First-principles data

CaGaO(BO₃) [Ccc2]; r²SCAN; linear strain along a (%) per 1% increase in volume 0.46; relative change in lattice constant b (%) for a volume expansion of 1% 0.30; percent expansion of the c axis for 1% volume expansion 0.24
Ba₂CrO₄ [Pnma]; r2SCAN+U; linear strain along a (%) per 1% increase in volume 0.18; relative change in lattice constant b (%) for a volume expansion of 1% 0.38; percent expansion of the c axis for 1% volume expansion 0.45
Cu₂In₂O₅ [Pna2₁]; r²SCAN; linear strain along a (%) per 1% increase in volume 0.30; relative change in lattice constant b (%) for a volume expansion of 1% 0.46; percent expansion of the c axis for 1% volume expansion 0.24
herzenbergite (SnS); r2SCAN+rVV10; linear strain along a (%) per 1% increase in volume 0.36; relative change in lattice constant b (%) for a volume expansion of 1% 0.04; percent expansion of the c axis for 1% volume expansion 0.59
Cu₂GaAlSe₄ [I4̄]; r²SCAN; linear strain along a (%) per 1% increase in volume 0.34; percent expansion of the c axis for 1% volume expansion 0.31
LaLuO₃ [Pnma]; r²SCAN; linear strain along a (%) per 1% increase in volume 0.29; relative change in lattice constant b (%) for a volume expansion of 1% 0.43; percent expansion of the c axis for 1% volume expansion 0.29
ThAu₂Ge₂ [I4/mmm]; r²SCAN; linear strain along a (%) per 1% increase in volume 0.43; percent expansion of the c axis for 1% volume expansion 0.13
corundum-type In₂O₃ [R3̄c]; r²SCAN; linear strain along a (%) per 1% increase in volume 0.25; percent expansion of the c axis for 1% volume expansion 0.49
Pt₃Ga [I4/mcm]; r²SCAN; linear strain along a (%) per 1% increase in volume 0.34; percent expansion of the c axis for 1% volume expansion 0.32
NbIrSi [Pnma]; r²SCAN; linear strain along a (%) per 1% increase in volume 0.36; relative change in lattice constant b (%) for a volume expansion of 1% 0.36; percent expansion of the c axis for 1% volume expansion 0.29
Bi₄O₄Se₃ [Amm2]; r²SCAN; linear strain along a (%) per 1% increase in volume 0.28; relative change in lattice constant b (%) for a volume expansion of 1% 0.17; percent expansion of the c axis for 1% volume expansion 0.55
Ba₃Lu₂O₆ [I4/mmm]; r²SCAN; linear strain along a (%) per 1% increase in volume 0.29; percent expansion of the c axis for 1% volume expansion 0.41
Ba3Sc2MoO9 [P-3m1]; r²SCAN; linear strain along a (%) per 1% increase in volume 0.33; percent expansion of the c axis for 1% volume expansion 0.34
wurtzite GaN [P6₃mc]; r²SCAN; linear strain along a (%) per 1% increase in volume 0.34; percent expansion of the c axis for 1% volume expansion 0.33
Sr₇Zr(BO₃)₆ [R3̄]; r²SCAN; linear strain along a (%) per 1% increase in volume 0.36; percent expansion of the c axis for 1% volume expansion 0.28
FeSn2 [I4/mcm]; r²SCAN; linear strain along a (%) per 1% increase in volume 0.36; percent expansion of the c axis for 1% volume expansion 0.29
Li₈NbO₆ [P1̄]; r²SCAN; linear strain along a (%) per 1% increase in volume 0.31; relative change in lattice constant b (%) for a volume expansion of 1% 0.34; percent expansion of the c axis for 1% volume expansion 0.29
MgZnO₂ [I4̄2d]; r²SCAN; linear strain along a (%) per 1% increase in volume 0.35; percent expansion of the c axis for 1% volume expansion 0.29
AlB2-type BaGa₂; r²SCAN; linear strain along a (%) per 1% increase in volume 0.30; percent expansion of the c axis for 1% volume expansion 0.39
SrMoO₃ [P4/mmm]; r2SCAN+U; linear strain along a (%) per 1% increase in volume 0.37; percent expansion of the c axis for 1% volume expansion 0.27
AgAsSe3F6 [C2/m]; r2SCAN+rVV10; linear strain along a (%) per 1% increase in volume 0.33; relative change in lattice constant b (%) for a volume expansion of 1% 0.40; percent expansion of the c axis for 1% volume expansion 0.27
SrP2 [P21/c]; r²SCAN; linear strain along a (%) per 1% increase in volume 0.33; relative change in lattice constant b (%) for a volume expansion of 1% 0.43; percent expansion of the c axis for 1% volume expansion 0.31
WRu₃ [Pmmn]; r²SCAN; linear strain along a (%) per 1% increase in volume 0.30; relative change in lattice constant b (%) for a volume expansion of 1% 0.35; percent expansion of the c axis for 1% volume expansion 0.35
Sr₂SiS₄ [P2₁/m]; r²SCAN; linear strain along a (%) per 1% increase in volume 0.36; relative change in lattice constant b (%) for a volume expansion of 1% 0.38; percent expansion of the c axis for 1% volume expansion 0.22